Simulation summary

Within r²SCAN, a (100) slab of monoclinic CoAu₃Cu₂Sn₆ (space group C2/m) (6.5 Å film) is found to have a mean distance to the nearest neighbour of 2.660 Å, a distance between the film's outermost nuclei of 5.009 Å and a shortest distance between two atoms of 2.569 Å.

Within PBEsol, the (110) surface of Nb2CrRuN2 (space group P4mm) (4.3 Å film) is found to have a work function of 4.04 eV.

1T-PdSe2 (space group P-3m1) was studied in HSE06, where its density of states within about 0.4 eV of the Fermi level equals 0.283 states/eV per atom.

Within PBEsol, a (110) slab of tetragonal ordered AlP₀.₅As₀.₅ (space group I-42d) (3.9 Å film) is found to have an electron affinity of 3.83 eV.

Within MACE-MPA-0 (machine-learned potential), a (110) slab of monoclinic scandium niobate (space group C2/c) (9.0 Å film) is found to have a surface energy of 0.82 J/m2.

monoclinic ordered PbSnSTe₀.₇₅Se₀.₂₅ (space group Cm) was studied in r²SCAN+rVV10 (remark: doubtful: it includes the strain energy of another functional's geometry), where its formation energy equals -0.50 eV/atom.

Within LDA, rhombohedral ScNiPt₃Au (space group R3m) (remark: doubtful: it includes the strain energy of another functional's geometry) is found to have a formation energy of -0.57 eV/atom.

Within PBEsol, a (100) slab of tetragonal Cs₂RhF₄Cl₂ (space group I4/mmm) (13.8 Å film) is found to have a work function of 6.22 eV.

cubic La₆CSb₂ (space group Fm-3m) was studied in MACE-MPA-0 (machine-learned potential), where its bulk modulus equals 42 GPa.

Within MACE-MPA-0 (machine-learned potential), orthorhombic Ni₂Zr₂Ge₃ (space group Cmcm) is found to have a formation energy of -0.62 eV/atom.

cubic ScNi₂Ga (space group Fm-3m) was studied in r²SCAN, where its density of states within about 0.4 eV of the Fermi level equals 0.634 states/eV per atom.

Within N12, a neutral V-on-Mo antisite in V2MoCr (space group P4/mmm) (32-atom cell) is found to have a density of states within about 0.4 eV of the Fermi level of 1.026 states/eV per atom.

A (11-20) slab of rhombohedral BaPdGe₂ (space group R-3m) (12.8 Å film) was studied in LDA, where its density of states within about 0.2 eV of the Fermi level equals 0.464 states/eV per atom.

cubic MgRhNiIn (space group F-43m) was studied in LDA, where its density of states within about 0.2 eV of the Fermi level equals 0.560 states/eV per atom and its mean Fermi velocity equals 4.534 10⁵ m/s.

Within MS0, an ultrathin sheet of monoclinic WMo₂Se₃Te₃ (space group Cm) (1 layer) is found to have a hole mass (harmonic mean over directions) of 0.556 m_e.

Within LDA, a neutral gallium-on-scandium antisite (GaSc) in tetragonal Sc₂CoNiGa₁₀ (space group P4/mmm) (28-atom cell, from the pure elements) (remark: doubtful: it includes the strain energy of another functional's geometry) is found to have a formation energy of 3.22 eV.

Substitutional cadmium on the gallium site (CdGa) (site 2 of 3) in monoclinic AgInGa₄Te₈ (space group C2) (25% Cd) was studied in r²SCAN, where its lattice constant a equals 8.838 Å, its lattice constant b equals 12.14 Å, its lattice constant c equals 8.623 Å, its mean distance from the doped site to its 4 nearest neighbours equals 2.815 Å and its change in volume per atom equals 1.877 %.

Within optB88-vdW, a (11-20) slab of trigonal ordered TaW₀.₅Mo₀.₅C₂ (space group P3m1) (5.9 Å film) is found to have a calculated band gap of 0.00 eV.

Within HSE06, substitutional tin on the aluminum site (SnAl) in tetragonal Ni₂AlO₄ (space group I4₁/amd) (1 in 4) is found to have a density of states within about 0.4 eV of the Fermi level of 0.063 states/eV per atom, a spin polarisation near the Fermi level of 99.28 %, a net spin moment of the cell of 13 μB and a largest spin moment on one atom of 1.710 μB.

Within optB88-vdW, monoclinic VPt₂Se₄Te₂ (space group C2/m) is found to have a density of states within about 0.4 eV of the Fermi level of 0.529 states/eV per atom, a spin polarisation near the Fermi level of 51.32 % and a largest spin moment on one atom of 1.792 μB.

Neutral interstitial boron (Bᵢ) in trigonal Ca₃AuIn₃Ge₂ (space group P31m) (27-atom cell, from the pure elements) was studied in HSE06 (remark: doubtful: it includes the strain energy of another functional's geometry), where its formation energy equals 3.30 eV.

Within PET-OMat-S (machine-learned potential), a (110) slab of tetragonal Ir₃Co₄Pt (space group P4mm) (9.3 Å film) is found to have a surface energy of 2.45 J/m2.

Neutral interstitial carbon (Cᵢ) in triclinic BaPt₂InSn (space group P-1) (30-atom cell) was studied in rMS-RPBEl, where its density of states within about 0.4 eV of the Fermi level equals 0.521 states/eV per atom.

Within PET-MAD-S 1.6+D3(BJ) (machine-learned potential), substitutional chlorine on the tellurium site (ClTe) (site 6 of 6) in monoclinic ordered BeHg₀.₅Zn₁.₅Te₃ (space group Cm) (1 in 18) is found to have a substitution energy of -0.17 eV.

Within PBEsol+SOC, substitutional ruthenium on the germanium site (RuGe) in α-PbO2-type germania (1 in 8) is found to have a net spin moment of the cell of 1.979 μB, a largest spin moment on one atom of 1.333 μB and a largest orbital moment on one atom, in size of 0.004 μB.

A (110) slab of tetragonal ScPt₅Zn₄ (space group P4/mmm) (6.1 Å film) was studied in r²SCAN+SOC, where its work function equals 4.51 eV.

A neutral gold vacancy (VAu) (site 3 of 4) in trigonal Au₃CuSn₄ (space group P-3m1) (48-atom cell, from the pure elements) was studied in SOGGA11 (remark: doubtful: it includes the strain energy of another functional's geometry), where its formation energy equals 0.73 eV.

Within r²SCAN, Bi4SeTe5 (space group Imm2) is found to have a density of states within about 0.4 eV of the Fermi level of 0.577 states/eV per atom.

A (10-11) slab of trigonal La₂Pd₆Sn (space group P-3m1) (7.7 Å film) was studied in r²SCAN, where its surface energy equals 1.10 J/m2.

A (100) slab of orthorhombic InAl₂As₃ (space group Pmn2₁) (12.3 Å film) was studied in r²SCAN+rVV10, where its surface energy equals 0.85 J/m2.

A (11-20) slab of trigonal NaLiZnTe₂ (space group P3m1) (13.3 Å film) was studied in optB88-vdW, where its electron affinity equals 3.55 eV.

Within r²SCAN, a (110) slab of MoMnAs (about 8 Å thick (on the ordered crystal's own axes), with Ti for the outermost Mn) is found to have a density of states within about 0.2 eV of the Fermi level of 0.559 states/eV per atom.